DFT results

compound, space group, case, theory, remark, surface energy [J/m2]
Mo6Ta(10-11) slab, R-3m, 7.6 Å thick film, GGA-PBEsol, -, 3.48
YSc2Ir3, P4/mmm, "(110) surface, 6.8 Å film", GGA-PBEsol, -, 1.85
Ni6Fe(100) slab, I4/mmm, 6.1 Å thick film, EAM (force field), -, 2.01
CuAg(11-20) slab, R-3m, 6.9 Å thick film, GGA-PBEsol, -, 1.30
PdPt3(0001) slab, P63/mmc, 9.3 Å thick film, HSE, doubtful: it includes the strain energy of another functional's geometry, 1.31
AuRh2La2(110) slab, Cmmm, 7.6 Å thick film, GGA-PBEsol, -, 1.25
SrMgZn2Si2, P-3m1, "(11-20) surface, 8.4 Å film", r²SCAN, -, 0.74
Al3As2Sb(10-10) slab, P63mc, 3.6 Å thick film, LDA, doubtful: it includes the strain energy of another functional's geometry, 0.62